Compound, Symmetry, Case, Theory, Remark, Result
MgAl2GeO6, P-3m1, -2.4% biaxial strain in the (0001) plane, DFT (LDA), -, strain energy 16.22 meV atom⁻¹; mean in-plane stress σ_∥ (positive = tensile) -10.90 GPa
hexagonal Co3Ni, P-6m2, "+1% (0001) biaxial strain, out-of-plane dimension fixed", PET-OMat-S (machine-learned potential), -, strain energy 2.806 meV atom⁻¹; mean in-plane stress σ_∥ (positive = tensile) 4.079 GPa
NaTaI6, C2/m, "+2% biaxial strain in the (010) plane, other dimensions held", rev-vdW-DF2, -, strain energy 2.692 meV atom⁻¹; mean in-plane stress σ_∥ (positive = tensile) 0.557 GPa
orthorhombic TaNbPd4, Cmmm, (001) in-plane biaxial strain of -1%, MACE-MPA-0 (machine-learned potential), -, strain energy 4.689 meV atom⁻¹; mean in-plane stress σ_∥ (positive = tensile) -4.713 GPa
In3GaN3Sb, P3m1, +1.5% uniaxial strain along [0001], GFN1-xTB (tight binding), doubtful: this method may have relaxed the cell to another structure than the given one, strain energy 1.893 meV atom⁻¹; longitudinal stress in uniaxial tension (+) or compression (−) 2.230 GPa
delafossite YCuO2, R-3m, "+2.4% (10-10) biaxial strain, out-of-plane dimension fixed", DFT-r2SCAN, -, strain energy 16.59 meV atom⁻¹; mean in-plane stress σ_∥ (positive = tensile) 7.141 GPa
rhombohedral Sn3Si2, R3m, +1.6% [11-20] uniaxial strain, DFT-r2SCAN, -, strain energy 1.679 meV atom⁻¹; longitudinal stress in uniaxial tension (+) or compression (−) 1.328 GPa
monoclinic In2HfBr2I4, C2/m, (100) in-plane biaxial strain of +1.5%, DFT-r2SCAN, -, strain energy 1.104 meV atom⁻¹; mean in-plane stress σ_∥ (positive = tensile) 0.312 GPa
ZrSnSSe3, -, "sheet, +2% uniaxial strain in its plane, at right angles to a shortest lattice vector, other dimensions held", DFT (LDA), -, strain energy 2.609 meV atom⁻¹; uniaxial stress (tension positive) 1.061 N/m
orthorhombic Si2CN4, Aea2, +1% [010] uniaxial strain, DFT-PBEsol, -, strain energy 1.460 meV atom⁻¹; longitudinal stress in uniaxial tension (+) or compression (−) 3.544 GPa
rhombohedral Bi2Se2Te, R3m, (0001) in-plane biaxial strain of +2%, GFN1-xTB (tight binding), -, strain energy 4.132 meV atom⁻¹; mean in-plane stress σ_∥ (positive = tensile) 1.218 GPa
tetragonal TaRhCo2, P4/mmm, (100) in-plane biaxial strain of -1%, PET-OMat-S (machine-learned potential), -, strain energy 2.946 meV atom⁻¹; mean in-plane stress σ_∥ (positive = tensile) -3.687 GPa